[PET-OMat-S (machine-learned potential)] In4Ga2P3As3 in Cm, neutral As vacancy (next to 3 Ga and 1 In), 36-atom cell, from the pure elements: formation energy E_f = 2.44 eV